DFT results

Calculations on the gas-phase dissociative electron attachment e⁻ + SiF(NMe2)3 → SiF(NMe2)2 + NMe2⁻ with PBE0-D3(BJ)//ωB97X-D3(BJ) (remark: not checked against measurements) yield a minimum energy thermochemically required for the reaction at 0 K of 3.72 eV.
Calculations on the gas-phase ion-pair formation e⁻ + Ru(PMe3) → Ru⁻ + PMe3⁺ + e⁻ with B2GP-PLYP-D3(BJ)//ωB97X-D3(BJ) (remark: not checked against measurements; spin-contaminated; an atom's spin-orbit lowering may be too small) yield a minimum energy thermochemically required for the reaction at 0 K of 8.43 eV.
With r2SCAN-D4//ωB97X-D3(BJ), we obtain for LaHCl⁺ formation from gas-phase LaHCl₂ (e⁻ + LaHCl₂ → LaHCl⁺ + Cl + 2e⁻) (remark: not checked against measurements) a minimum energy thermochemically required for the reaction at 0 K of 11.10 eV.
With PBE0-D3(BJ)//ωB97X-D3(BJ), we obtain for the gas-phase ion-pair formation e⁻ + Mg(vinyl)Cl → Mg(vinyl)⁺ + Cl⁻ + e⁻ (remark: not checked against measurements) a minimum energy thermochemically required for the reaction at 0 K of 8.00 eV.
Calculations on the gas-phase dissociative ionization e⁻ + Ti(CF3)(OMe)3 → Ti(OMe)3 + CF3⁺ + 2 e⁻ with PBE0-D3(BJ)//ωB97X-D3(BJ) (remark: not checked against measurements) yield a minimum energy thermochemically required for the reaction at 0 K of 11.55 eV.
Calculations on the reaction TaF₅(PH₃)(g) + e⁻ → TaF₅(g) + PH₃⁺(g) + 2e⁻ with PBE0-D3(BJ)//ωB97X-D3(BJ) (remark: not checked against measurements) yield a minimum energy thermochemically required for the reaction at 0 K of 10.30 eV.
Calculations on Cl⁻ production by DEA to gas-phase ZrCl(NH₂)₂ with Zr(NH₂)₂ as the neutral fragment with r2SCAN-D4//ωB97X-D3(BJ) (remark: not checked against measurements; a ground state's spin is unsure) yield a minimum energy thermochemically required for the reaction at 0 K of 1.98 eV.
Calculations on the gas-phase dissociative electron attachment e⁻ + SiH3(OPh) → SiH2(OPh) + H⁻ with r2SCAN-D4//ωB97X-D3(BJ) (remark: not checked against measurements) yield a minimum energy thermochemically required for the reaction at 0 K of 3.05 eV.
Calculations on O⁻ production by DEA to gas-phase RhO(OH) with Rh(OH) as the neutral fragment with r2SCAN-D4//ωB97X-D3(BJ) (remark: not checked against measurements) yield a minimum energy thermochemically required for the reaction at 0 K of 3.15 eV.
With ωB97M-V//ωB97X-D3(BJ), we obtain for the gas-phase dissociative electron attachment e⁻ + AlMe3(NH3) → AlMe3⁻ + NH3 (remark: not checked against measurements) a minimum energy thermochemically required for the reaction at 0 K of 1.16 eV.
With PBE0-D3(BJ)//ωB97X-D3(BJ), we obtain for the gas-phase DEA pathway of RuI(CO) with RuI⁻ as the ionic fragment and CO as the neutral fragment (remark: not checked against measurements; a ground state's spin is unsure) a minimum energy thermochemically required for the reaction at 0 K of 0.50 eV.
Calculations on the gas-phase dissociative ionization e⁻ + GaMe2(CH2Ph) → GaMe2⁺ + CH2Ph + 2 e⁻ with PBE0-D3(BJ)//ωB97X-D3(BJ) (remark: not checked against measurements) yield a minimum energy thermochemically required for the reaction at 0 K of 8.54 eV.
With ωB97M-V//ωB97X-D3(BJ), we obtain for the gas-phase dissociative electron attachment e⁻ + SiEtF2 → SiEtF⁻ + F (remark: not checked against measurements) a minimum energy thermochemically required for the reaction at 0 K of 4.70 eV.
Calculations on the reaction SO₂F(g) + e⁻ → SO₂⁻(g) + F(g) with B2GP-PLYP-D3(BJ)//ωB97X-D3(BJ) (remark: not checked against measurements) yield a minimum energy thermochemically required for the reaction at 0 K of 0.55 eV.
Calculations on the Cl⁻ + Au channel in DEA to gaseous AuCl with r2SCAN-D4//ωB97X-D3(BJ) (remark: not checked against measurements) yield a minimum energy thermochemically required for the reaction at 0 K of -0.52 eV.
With r2SCAN-D4//ωB97X-D3(BJ), we obtain for the gas-phase electron-impact dissociative ionization ReO₂F + e⁻ → F⁺ + ReO₂ + 2e⁻ (remark: not checked against measurements) a minimum energy thermochemically required for the reaction at 0 K of 23.59 eV.
With B2GP-PLYP-D3(BJ)//ωB97X-D3(BJ), we obtain for H⁻ formation from gaseous PHCl by electron-induced ion-pair dissociation, leaving PCl⁺ (remark: not checked against measurements) a minimum energy thermochemically required for the reaction at 0 K of 11.60 eV.
With B2GP-PLYP-D3(BJ)//ωB97X-D3(BJ), we obtain for the gas-phase dissociative electron attachment e⁻ + SiCl3(OH) → SiCl2(OH) + Cl⁻ (remark: not checked against measurements) a minimum energy thermochemically required for the reaction at 0 K of 1.21 eV.
Calculations on the gas-phase dissociative ionization e⁻ + AsHPh → AsPh⁺ + H + 2 e⁻ with r2SCAN-D4//ωB97X-D3(BJ) (remark: not checked against measurements) yield a minimum energy thermochemically required for the reaction at 0 K of 10.64 eV.
With B2GP-PLYP-D3(BJ)//ωB97X-D3(BJ), we obtain for the gas-phase dissociative electron attachment e⁻ + CH2C≡CH → CHCCH + H⁻ (parent molecule: propargyl radical) (remark: not checked against measurements; spin-contaminated) a minimum energy thermochemically required for the reaction at 0 K of 3.61 eV.
With r2SCAN-D4//ωB97X-D3(BJ), we obtain for F⁻ formation from gaseous FeF₂(CO)₄ by electron-induced ion-pair dissociation, leaving FeF(CO)₄⁺ (remark: not checked against measurements; a ground state's spin is unsure) a minimum energy thermochemically required for the reaction at 0 K of 9.02 eV.
With PBE0-D3(BJ)//ωB97X-D3(BJ), we obtain for the gas-phase dissociative electron attachment e⁻ + HfI(NMe2) → HfI + NMe2⁻ (remark: not checked against measurements) a minimum energy thermochemically required for the reaction at 0 K of 3.74 eV.
With ωB97M-V//ωB97X-D3(BJ), we obtain for the gas-phase dissociative electron attachment e⁻ + NHCl → NH⁻ + Cl (remark: not checked against measurements) a minimum energy thermochemically required for the reaction at 0 K of 2.38 eV.
With PBE0-D3(BJ)//ωB97X-D3(BJ), we obtain for the gas-phase dissociative ionization e⁻ + CoI(CO)2 → CoI(CO) + CO⁺ + 2 e⁻ (remark: not checked against measurements) a minimum energy thermochemically required for the reaction at 0 K of 15.02 eV.